1. InGaZnO$_4$ (IGZO) [P2/m, monoclinic], W-Zn pair (WIn–ZnGa), Ga and Zn ordered in rows, charge +1, spin 1/2, on the In site with 6 O at a mean 2.19 Å, about C1 symmetry, nucleus: W with 6 O at 1.87 to 2.07 Å, part of the defect and with the most spin: HSE06 hybrid DFT (remark: transition-metal guests' couplings missed their lab check; much of the isotropic part may be the PAW potential's error; the PAW potential made test molecules' isotropic parts too large; the orbital term is left out, and may be large; the isotropic part lacks core polarization; in a test radical the isotropic part was over 25% off the all-electron value) isotropic ¹⁸³W hyperfine coupling a -122 MHz